Calculated properties

Crystal	Symmetry	Case	Theory	Result
PtSi4C4Sn	No. 156	(11-20)-plane biaxial strain: +1%	LDA	DOS within ~0.2 eV of E_F 0.150 states/eV per atom
CaAuSb	No. 186	[1-100] axis strained by +2.4%, remaining dimensions unchanged	sX-LDA	DOS within ~0.2 eV of E_F 0.035 states/eV per atom
infinite-layer CaCuO2	-	+1% uniaxial deformation along [100]	rev-vdW-DF2	DOS within ~0.2 eV of E_F 0.182 states/eV per atom; mean Fermi speed 6.597 10⁵ m/s; strain energy 0.828 meV/atom; longitudinal stress in uniaxial tension (+) or compression (−) 2.191 GPa
CsVTe3	No. 20	-	LDA	DOS within ~0.2 eV of E_F 0.281 states/eV per atom
Ba2CuAg	No. 160	-	LDA	DOS within ~0.2 eV of E_F 0.649 states/eV per atom; mean Fermi speed 3.841 10⁵ m/s
W3Ti	No. 223	-	MS-B86bl	DOS within ~0.2 eV of E_F 1.018 states/eV per atom
NbPt2S6	C2/m	-	optB88-vdW	DOS within ~0.2 eV of E_F 0.583 states/eV per atom
In2AsSb	P4/nmm	-	PBEsol	DOS within ~0.2 eV of E_F 0.377 states/eV per atom
CuAuSn	No. 166	-	GAM	DOS within ~0.2 eV of E_F 0.384 states/eV per atom
Si4C3Ge	No. 215	-	TASK	DOS within ~0.2 eV of E_F 0.101 states/eV per atom
2H-tantalum diselenide	No. 194	+1.6% uniaxial deformation along [1-100]	SCAN	DOS within ~0.2 eV of E_F 0.789 states/eV per atom
V5Ru	No. 65	(100)-plane biaxial strain: +1.5%	HISS+SOC	DOS within ~0.2 eV of E_F 0.599 states/eV per atom; strain energy 4.613 meV/atom; direction-averaged in-plane stress σ_ip (positive for tension) 3.149 GPa